Simulation summary

*CH₃NCHC(CH₂)O decomposition to *CH₃NCH + *CH₂CO over the Ni/Si-terminated (010) facet of NiSi (lattice constants b < a < c)
functional: optB88-vdW//rev-vdW-DF2
remark: the same calculation in rev-vdW-DF2 missed its lab check
activation barrier from the adsorbed reactant: 1.24 eV

amorphous indium-gallium oxide (1:2 In:Ga), O atom (bonded to 4 In; 3.00 Å from the defect) at interstitial H (charge -1; as H on metal; nearest metals Ga at 1.8 Å, In at 2.1 Å, In at 2.4 Å, In at 3.3 Å and Ga at 3.5 Å)
functional: HSE06 on r²SCAN geometries
remark: such values missed their lab check; a learned potential made the glass; usually not the lowest form at this charge; includes a lasting rearrangement of the glass
quadrupole coupling C_Q of ¹⁷O: 4.55 MHz

indium(III) phosphide, C_P–P_In, charge 0, spin 1/2, about Cs symmetry, nucleus: In with 4 P at 2.56 to 2.58 Å, 2.58 Å from the atom with the most spin
functional: DD-PBE0 on HSE06 geometries
net spin on the atom (in its Voronoi cell): 0.039 electrons

O₂ adsorbed on Ru(10-15) precovered with 0.6 cymene per nm², 1.69 nm² cell, cymene: p-cymene
functional: rev-vdW-DF2
remark: an adsorbed state may be short-lived; it may split as it lands; the search may have missed a lower arrangement of the layer
shortest bond from adsorbate O to surface Ru: 1.93 Å
O-O bond length within the adsorbate: 1.45 Å